Task: estimate the DFT-PBEsol result for orthorhombic cesium copper gold oxide (Cs2CuAuO4) in Amm2.
Answer: lowest optical phonon at the zone centre (negative if imaginary) 45.97 cm⁻¹